In2 Sb4 Se4 Te5 (space group Cm), 2D sheet, 2 monolayers by MGGAC => computed min. direct gap 0.730 eV
MgZn2Te3 (space group I-4m2), (100) surface, 8.7 Å film by HSE06 => computed min. direct gap 2.808 eV